First-principles data

Task: estimate the optB88-vdW//r2SCAN+rVV10 result for the reaction [C4H9S]* + Si2Cl6 → Cl* + [C4H9S]Si(SiCl3)Cl2 at a full inhibitor layer of butanethiol (bound by BuSH → C4H9S* + ½ H2; 5.6 per nm²), less one molecule per cell, on bare (100) face of TiN (slab cell with a surface area of 1.78 nm²) (remark: not checked against measurements; other bonds change too; the reference layer relaxed to a lower form).
Answer: reaction energy from the separated reactants to the adsorbed products -0.10 eV and ΔE, separated reactants → separated products 0.87 eV

Q: What does transition-state theory on optB88-vdW//r2SCAN+rVV10 give for the reaction Hf(OiPr)4 → C12H27HfO4* + H* (by C-H scission; Hf(OiPr)4 = tetraisopropoxohafnium) at a full inhibitor layer of butanethiol (bound by BuSH → C4H9S* + ½ H2; 6.1 per nm²), less one molecule per cell, on bare Cu(111) (1.48 nm² cell, gas at 10 Pa) (remark: not checked against measurements; a surface atom is drawn up, over an unknown barrier; an unconfirmed saddle; with estimated vibrations)?
A: The log10 of the reverse rate constant in s⁻¹ at 250 °C is 8.9.

Q: What does r2SCAN+rVV10 give for the reaction Mo(NMe2)3* + H2 → MoH(NMe2)2* + HNMe2 on methylated amorphous SiO2 (a model of SiOCH), with 2.8 Si-CH3 and 1.4 OH per nm², carrying the product of O-H* + Mo(NMe2)4 → O-Mo(NMe2)3* + HNMe2 (slab cell with a surface area of 1.45 nm²) (remark: one patch of a glass that a learned potential made; the reference surface isn't in its lowest form; the reference surface relaxed to a lower form; the slab may have a lower form)?
A: The Bader atomic charge of the Mo atom taking part in the reaction, at the transition state is 1.92 e and the Bader atomic charge of the N atom taking part in the reaction, at the transition state is -1.16 e.

Q: What does transition-state theory on optB88-vdW//r2SCAN+rVV10 give for MoF6 adsorbed on a full inhibitor layer of butanal (bound by butanal → C4H7O* + ½ H2; 4.0 per nm²) on W (110), bare (slab cell with a surface area of 1.48 nm²) (remark: not checked against measurements; the adsorbed precursor is ionized, so this holds only at about one per cell; with estimated vibrations)?
A: The Arrhenius parameter E<sub>a</sub> of molecular desorption at 400 °C is 1.00 eV, the log10(k<sub>des</sub>/s⁻¹) for molecular desorption at 250 °C is 5.6, the log10(k<sub>des</sub>/s⁻¹) for molecular desorption at 400 °C is 7.8 and the log10(k<sub>des</sub>/s⁻¹) for molecular desorption at 550 °C is 9.2.

Task: estimate the optB88-vdW//r2SCAN+rVV10 result for the reaction [C6H5N]H* + ZnEt2 → [C6H5N]ZnEt* + C2H6 (ZnEt2 = diethylzinc) at a full inhibitor layer of aniline (bound by aniline + OH* → C6H6N* + H2O; 4.2 per nm²) on amorphous HfO2 with 6.7 OH per nm² (1.19 nm² cell) (remark: not checked against measurements; one patch of a glass that a learned potential made).
Answer: apparent activation energy relative to the separated reactants 1.09 eV, E<sub>a</sub> from the adsorbed state 1.77 eV, reaction energy from the separated reactants to the adsorbed products -0.48 eV and ΔE, separated reactants → separated products -0.38 eV

Task: estimate the transition-state theory on r2SCAN+rVV10 result for the reaction [C4H9Si]H* + HfCl4 → [C4H9Si]HfCl3* + HCl at a full inhibitor layer of butylsilane (bound by SiH3(nBu) → SiC4H10* + H2; 6.3 per nm²), less one molecule per cell, on bare Ru(0001) (1.57 nm² cell, gas at 10 Pa) (remark: not checked against measurements; from a constrained structure, not a true saddle; the reference layer relaxed to a lower form; the top may be a constrained point on the way into the layer; with estimated vibrations).
Answer: log₁₀ of the Arrhenius prefactor for the surface reaction starting from the adsorbed state, in s⁻¹, at 250 °C 12.4 and log10 of the forward rate constant from the adsorbed state (s⁻¹) at 250 °C -12.6